| formula | symmetry | case | measured | theory | electron affinity [eV] |
|---|---|---|---|---|---|
| (1 1 0) zinc blende HgSe surface | - | d_slab = 11.1 Å | - | DFT (PBEsol) | 5.07 |
| (0 1 0) SiGe surface | C2/c, monoclinic | 11.8-Å-thick slab passivated with hydrogen | - | r2SCAN meta-GGA | 3.44 |
| alpha-quartz SiO2 | P3221 | (0001) surface, 5.5 Å film | SiO2 (amorphous): electron affinity 0.9 eV (300 K, approximate) | PBE+D4 | 4.59 |
| (11-20) alpha-GeTe surface | - | d_slab = 4.2 Å | GeTe (R3m): electron affinity 4.2 eV (2e+20 carriers per cm³, from Al-Al2O3-GeTe junction, tunnelling) | DFT (PBE) | 4.06 |